r²SCAN gives a free-standing 0.18 nm thick (010) film of TiSi (space group Pnma) (1 atomic layer, 300 K, current along [001]) (remark: not checked against measurements; partly reconstructed from the ideal cut; magnetic here, unlike the bulk, perhaps spuriously; functionals differ widely on its moments) a G_ball/W (ΔE_F = -0.2 eV) of 1.04 G₀/nm, a G_ball/W (ΔE_F = -0.1 eV) of 0.510 G₀/nm, a G_ball/W (ΔE_F = +0.1 eV) of 0.783 G₀/nm and a G_ball/W (ΔE_F = +0.2 eV) of 1.41 G₀/nm. PBEsol on rescaled r²SCAN geometries predicts that a free-standing 1.11 nm thick (0001) film of MoP (space group P-6m2) (7 atomic layers, both faces Mo-terminated, with 5.5 O atoms/nm² adsorbed in an ordered layer on the top face, 300 K, current along [11-20]) (remark: not checked against measurements) has a G_ball/W (ΔE_F = -0.2 eV) of 9.26 G₀/nm, a G_ball/W (ΔE_F = -0.1 eV) of 8.65 G₀/nm, a G_ball/W (ΔE_F = +0.1 eV) of 6.62 G₀/nm and a G_ball/W (ΔE_F = +0.2 eV) of 6.02 G₀/nm. RPBE on rescaled r²SCAN geometries gives a free-standing (111) slab, 0.74 nm thick, of NiAl (space group #221) (thickness 9 atomic layers, two Al-terminated surfaces, plus an ordered top-side F adlayer, areal density 7.1 at./nm², T = 300 K, I ∥ [1-21]) (remark: not checked against measurements) a ballistic conductance per unit width of 8.98 G₀/nm, an area-specific ballistic conductance G_bal/A of 0.919 ×10¹⁵ S/m², a ballistic conductance per area normalized to the bulk value of 0.906, a σ/σ_bulk in the constant relaxation time approximation with τ = τ_bulk of 0.808 and a ballistic conductance normalized to the clean-film value in the same crystallographic direction of 0.913. PBEsol on rescaled r²SCAN geometries gives a free-standing 1.18 nm thick (111) film of Al3Sc (space group Pm-3m) (5 atomic layers, 300 K, current along [10-1]) (remark: not checked against measurements) a G_ball/W (ΔE_F = -0.2 eV) of 6.54 G₀/nm, a G_ball/W (ΔE_F = -0.1 eV) of 5.25 G₀/nm, a G_ball/W (ΔE_F = +0.1 eV) of 5.98 G₀/nm and a G_ball/W (ΔE_F = +0.2 eV) of 6.44 G₀/nm. PBEsol on rescaled r²SCAN geometries predicts that a free-standing (110) slab, 0.41 nm thick, of RuSi (space group #221) (d = 2 ML, current parallel to [001], T = 300 K) (remark: not checked against measurements) has a ballistic conductance per unit width of 5.25 G₀/nm, an area-specific ballistic conductance G_bal/A of 0.989 ×10¹⁵ S/m², a ballistic conductance per area normalized to the bulk value of 2.17 and a σ/σ_bulk in the constant relaxation time approximation with τ = τ_bulk of 0.949. PBEsol + non-self-consistent spin-orbit coupling on rescaled r²SCAN geometries predicts that a free-standing (001) slab, 0.59 nm thick, of NbAs (space group #109) (non-symmetric slab, 4 layers of atoms, niobium-terminated upper face decorated with ordered nitrogen adatoms (8.3 nm⁻²), at 300 K, current parallel to the less resistive <100> axis in the film plane) (remark: not checked against measurements) has a G_ball/W (ΔE_F = -0.2 eV) of 6.13 G₀/nm, a G_ball/W (ΔE_F = -0.1 eV) of 6.69 G₀/nm, a G_ball/W (ΔE_F = +0.1 eV) of 4.78 G₀/nm and a G_ball/W (ΔE_F = +0.2 eV) of 3.88 G₀/nm. RPBE on rescaled r²SCAN geometries predicts that a free-standing 1.81 nm thick (110) film of MoSi2 (space group I4/mmm) (8 atomic layers, with 5.6 N atoms/nm² adsorbed in an ordered layer on the top face, 300 K, current along [1-1-1]) (remark: not checked against measurements) has a G_ball/W (ΔE_F = -0.2 eV) of 4.03 G₀/nm, a G_ball/W (ΔE_F = -0.1 eV) of 4.18 G₀/nm, a G_ball/W (ΔE_F = +0.1 eV) of 5.38 G₀/nm and a G_ball/W (ΔE_F = +0.2 eV) of 5.45 G₀/nm. PBEsol on rescaled r²SCAN geometries gives a free-standing 2.28 nm thick (001) film of TaP (space group I41md) (16 atomic layers, unlike faces with the top one Ta-terminated, 300 K, current along the less conductive in-plane <100> axis) (remark: not checked against measurements; functionals differ widely on its moments) a ballistic conductance per unit width of 8.82 G₀/nm, an area-specific ballistic conductance G_bal/A of 0.302 ×10¹⁵ S/m², a ballistic conductance per area normalized to the bulk value of 5.92 and a σ/σ_bulk in the constant relaxation time approximation with τ = τ_bulk of 3.94. PBEsol + non-self-consistent spin-orbit coupling on rescaled r²SCAN geometries gives a free-standing 2.23 nm thick (110) film of Mo (space group Im-3m) (10 atomic layers, 300 K, current along [001]) (remark: not checked against measurements) a ballistic conductance per unit width of 37.3 G₀/nm, an area-specific ballistic conductance G_bal/A of 1.31 ×10¹⁵ S/m², a ballistic conductance per area normalized to the bulk value of 1.01 and a σ/σ_bulk in the constant relaxation time approximation with τ = τ_bulk of 0.876. PBEsol on rescaled r²SCAN geometries predicts that a free-standing (101) slab, 1.12 nm thick, of CuAl2 (space group #140) (18 atomic planes, Al termination top and bottom, bulk-truncated d_12(Al–Cu) = 0.34 Å, 300 K, I ∥ [1-1-1]) (remark: not checked against measurements; partly reconstructed from the ideal cut) has a ballistic conductance per unit width of 7.98 G₀/nm, an area-specific ballistic conductance G_bal/A of 0.549 ×10¹⁵ S/m², a ballistic conductance per area normalized to the bulk value of 0.559 and a σ/σ_bulk in the constant relaxation time approximation with τ = τ_bulk of 0.384. PBEsol + non-self-consistent spin-orbit coupling on rescaled r²SCAN geometries gives a free-standing (110) slab, 1.17 nm thick, of Ta (space group #229) (5-atomic-layer slab, ordered N adsorption on the top side at a coverage of 6.5 × 10¹⁴ atoms/cm², conduction along [001] at 300 K) (remark: not checked against measurements) a G_ball/W (ΔE_F = -0.2 eV) of 22.0 G₀/nm, a G_ball/W (ΔE_F = -0.1 eV) of 22.1 G₀/nm, a G_ball/W (ΔE_F = +0.1 eV) of 19.5 G₀/nm and a G_ball/W (ΔE_F = +0.2 eV) of 18.4 G₀/nm. r²SCAN on rescaled PBEsol geometries predicts that a free-standing 1.39 nm thick (0001) film of Co (space group P63/mmc) (7 atomic layers, 300 K, current along [1-100]) (remark: not checked against measurements) has a ballistic conductance per unit width of 19.5 G₀/nm, an area-specific ballistic conductance G_bal/A of 1.08 ×10¹⁵ S/m², a ballistic conductance per area normalized to the bulk value of 1.05, a σ/σ_bulk in the constant relaxation time approximation with τ = τ_bulk of 1.10 and a ratio of majority-spin to total ballistic conductance of 49 %.